Calculated properties

compound	symmetry	case	theory	remark	result
a free-standing (001) film of 2 cation layers cut from α-PbO2-type (Pbcn) SnO2	-	indexed on a 4.7 × 5.7 × 5.2 Å cell, bare	PBEsol on r²SCAN+rVV10 geometries	not checked against measurements	bulk energy of the corresponding polymorph with respect to rutile (P42/mnm) 42.4 meV per cation
reaction Ni(CH3NC(CH3)NCH2)(Me-amd)* → Ni(Me-amd)* + CH3NC(CH3)NCH2* on Ni(111)	-	Me-amd: N,N'-dimethylacetamidinate	rev-vdW-DF2	the barrier may be too low, as DFT didn't follow the whole path; DFT didn't follow the whole path	stretched Ni-N bond length in the TS geometry (bond breaking) 2.63 angstrom; ν‡ (magnitude of the imaginary frequency, fixed slab) 77 cm-1; net charge on the adsorbate at the saddle point (Bader partitioning) -0.77 e; zero-point energy correction to the forward activation energy -0.06 eV
N1 Ta1	P-62m, no. 189	Mo in solid solution, rich limits from the elemental reference phases or the onset of spontaneous vacancy formation, neglecting secondary compound phases	RPBE on r²SCAN geometries	not checked against measurements; may not be converged with the cell's size; this route is in doubt	activation energy for interstitial diffusion at equilibrium under Ta-rich conditions, referenced to the most stable site 9.31 eV; activation energy for interstitial diffusion at equilibrium under N-rich conditions, referenced to the most stable site 11.28 eV
one substitutional Pd at a first-layer Si site on Ru/Si-terminated RuSi(110) with the CsCl structure	-	-	r²SCAN+rVV10 on rescaled rev-vdW-DF2 geometries	the same calculation in rev-vdW-DF2 missed its lab check on pure metals	energy to replace one silicon atom with palladium using the elemental solids as reservoirs 1.55 eV; solute segregation energy (zero at the corresponding site 4.2 Å deep, negative where this site is more stable) -0.94 eV
aqueous cleavage of the Si-Si bond of Si(OH)3-SiH2BH3⁻ (a cluster model of boron-doped silicon) by water	-	3 additional explicit water molecules, pure water, associative mechanism	ωB97M-V/SMD//B3LYP-D4	this method missed its lab check	gas-phase electronic contribution to the activation free energy at 25 °C 113.8 kJ/mol; implicit solvation term in ΔG‡ (25 °C) -12.1 kJ/mol; ZPE contribution to ΔG‡ at 25 °C 8.6 kJ/mol; thermal enthalpy contribution to the Gibbs free energy of activation at 25 °C -5.9 kJ/mol; ΔG‡ − ΔH‡ at 25 °C (entropic term, −TΔS‡) 55.2 kJ/mol
a-Al2O3/a-InGaZn4O7 stack	-	Zn atom (bonded to 4 O at 1.94 to 2.14 Å; 2.8 Å from the defect's centre; 0.4 Å into the amorphous InGaZn4O7 from the interface) at an O vacancy with added F (charge +1; 1.0 Å into the amorphous InGaZn4O7 from the interface) in a stack	HSE	one small model of the interface; includes a wider rearrangement of the stack	ground-state IAO charge of Zn 1.51 e
HfH(NH2)Cl2* → Hf(NH2)Cl2* + H* on Hf/N-terminated HfN(100)	-	-	harmonic transition-state theory on RPBE//rev-vdW-DF2	-	200 °C forward rate constant, log10(k/s⁻¹) -2.0; 300 °C forward rate constant, log10(k/s⁻¹) 0.7; 400 °C forward rate constant, log10(k/s⁻¹) 2.7; lg(k_rev/s⁻¹) at 300 °C, site-normalised, unit coverages 8.6
elementary step CH3OH* → CH3O* + H* on CO-covered Ir(211) with 9.1 preadsorbed CO per nm²	-	slab cell with a surface area of 1.09 nm²	rev-vdW-DF2	-	stretched O-H bond length in the TS geometry (bond breaking) 1.54 angstrom; ν‡ (magnitude of the imaginary frequency, fixed slab) 848 cm-1; net charge on the adsorbate at the saddle point (Bader partitioning) -0.21 e; zero-point energy correction to the forward activation energy -0.20 eV
Al2 Pt1	Fm-3m, no. 225	Li_{Pt}, rich limits from the elemental reference phases or the onset of spontaneous vacancy formation, neglecting secondary compound phases	optB86b-vdW on r²SCAN geometries	not checked against measurements	heat of solution of bulk lithium at the Pt-rich limit 3.38 eV; heat of solution of bulk lithium at the Al-rich limit 0.73 eV
gaseous WF(OH)	-	name: fluoro(hydroxo)tungsten	binary-encounter-Bethe (BEB) theory on G0W0 levels//ωB97X-D3(BJ)	not checked against measurements; a ground state's spin is unsure	maximum total EI cross section 9.18 Å²; electron impact energy at maximum σ_ion 76 eV
S2 W1	P6_3/mmc, no. 194	2H phase, stretched in the [2-1-10] direction, transverse and shear stresses relaxed	r²SCAN+rVV10	the structure may change to another form before the highest stress	transverse strain along [0001] at 17.2% tensile strain -4.6 %; transverse strain along [0001] at 17.5% tensile strain -5.0 %; transverse strain along [0001] at 17.8% tensile strain -4.9 %; transverse strain along [0001] at 18.1% tensile strain -4.9 %; transverse strain along [0001] at 18.8% tensile strain -4.9 %; transverse strain along [0001] at 19.4% tensile strain -5.0 %
intermediate in the gas-phase exchange of ligands between TaH2F3 and BH3 to give TaH3F2 and BH2F	-	total spin 0, having both the existing and the new bonds	ωB97M-V//ωB97X-D3(BJ)	not checked against measurements	H_rel (298 K, separated reactants as zero) -74.1 kJ/mol
amorphous In-Ga mixed oxide with a molar In-to-Ga ratio of 2:1	-	O atom (neighbours Ga at 1.92 Å (which has 3 O), In at 2.19 Å (6 O), In at 2.21 Å (5 O), In at 2.42 Å (6 O); 2.7 Å from the defect) at an O vacancy (charge 0; the missing O was bonded to 2 In and 2 Ga; nearest metals Ga at 1.6 Å, Ga at 1.7 Å, In at 2.6 Å, In at 2.8 Å and Ga at 3.4 Å)	HSE06 on r²SCAN geometries	such values missed their lab check; a learned potential made the glass; includes a lasting rearrangement of the glass	¹⁷O quadrupole coupling C_Q (eQV_zz/h) -3.30 MHz; electric field gradient asymmetry parameter 0.59
As1 Ga1	-	H_{i}–Sn_{Ga}, charge 0, atom: As with 3 Ga at 2.45 Å and 1 Sn at 2.83 Å, 2.8 Å from the defect	r²SCAN ΔSCF	such values missed their lab check; one k-point can split like atoms by about 0.3 eV	As 3d binding energy shift with respect to the pristine bulk -0.23 eV; As 3d BE shift due to initial-state effects, relative to the perfect lattice -0.12 eV; final-state relaxation contribution to the As 3d BE shift from the perfect-lattice value -0.11 eV
ordered Hf0.5Zr0.5O2	Pc, no. 7	Ga_{Hf}–C_{O}, polar orthorhombic phase, Hf and Zr in alternate (001) planes, charge +1, at a 4-fold site of O, C1 symmetry, local vibrational mode: the 2nd highest of 2, an asymmetric O-C-Zr stretch	RPBE at r²SCAN's lattice	its lab check passed, but had no case like this; may lie within the host's longitudinal optical band	harmonic vibrational wavenumber 792 cm-1
a free-standing (0001) film of 6 cation layers cut from hexagonal (P-3m1) La2O3	-	indexed on a 3.9 × 3.9 × 6.1 Å cell, 2×2 cell, bare, doped with 1 Al for La per 53 Å² cell, dopants in the outermost cation layer	one-shot HSE06 on r²SCAN+rVV10 orbitals and geometries	not checked against measurements; includes a lasting rearrangement of the host; the k-mesh can miss a band edge	ionisation potential of the dopant-side surface 5.07 eV; E_vac − E_VBM at the far surface 6.44 eV; electron affinity (E_vac − E_C), near-dopant face 1.67 eV; surface electron affinity on the side of the slab furthest from the dopant atoms 3.04 eV; theoretical band-gap energy (counting any surface states) 3.4 eV